DFT results

With PBEsol, we obtain for GeSi2O6 (space group C222, orthorhombic) (+1.2% equibiaxial strain in (100)) an electron band mass of 0.53 m₀.

With PBE, we obtain for an isolated sheet of SnSe (stannous selenide) an E_vac − E_CBM of 3.41 eV.

Calculations on Ir2NiGe2Si (space group P3m1) with PBE (remark: doubtful: it includes the strain energy of another functional's geometry) yield a ΔE_f of -0.09 eV atom⁻¹.

With PBE+D3(BJ), we obtain for LaNbS4 (space group Cm, monoclinic) (under 0.5 GPa) (remark: doubtful) a near-Fermi-level density of states (DOS, window half-width ≈ 0.2 eV) of 0.324 states/eV per atom.

With PET-MAD-S 1.6+D3(BJ) (machine-learned potential), we obtain for W3MoSe12 (space group P4, tetragonal) a V/N of 27.3 Å³/atom.

With TPSS, we obtain for Hg2CrO4 (space group I4/mmm, tetragonal) a near-Fermi-level density of states (DOS, window half-width ≈ 0.2 eV) of 0.306 states/eV per atom, a DOS spin polarization near E_F of 29.08 % and a largest local spin magnetic moment μ_spin of 1.166 Bohr magnetons.

With AM05, we obtain for AuAgCd2Pb2 (space group F222, orthorhombic) (remark: without LO-TO splitting) an ω_max(Γ) of 181 cm^-1.

With PBE, we obtain for La2NiSnO6 (space group P2_1/c, monoclinic) (spins antiparallel between neighbouring (001) planes) a V/N of 13.3 Å³/atom.

Calculations on WMo3N4 (space group P-6m2) (-3% uniaxial strain along [0001]) with PBEsol yield an a-axis length of 2.860 angstrom, a cell parameter along the c axis of 11.01 angstrom, a calculated density of 11.23 g/cm³, a nearest-neighbor distance averaged over all atoms of 2.131 angstrom, a shortest Mo–neighbor distance in the first coordination shell of 2.125 angstrom and a maximum first-shell Mo–neighbour separation r_max of 2.198 angstrom.

Calculations on an isolated sheet of BN (boron nitride) with PBE (remark: without LO-TO splitting) yield an ω_max(Γ) of 1345 cm^-1.

Calculations on Ba2ZrTiO6 (space group P4/mmm, tetragonal) (applied [001]–[100] shear of +1.5%) with PBE yield a m_h* (harmonic average over directions) of 1.214 m₀.

Calculations on ZrNF (zirconium nitride fluoride) (space group F-43m, cubic) (-1% strain applied along the [001] axis) with PBEsol yield a static relative permittivity of 34.1.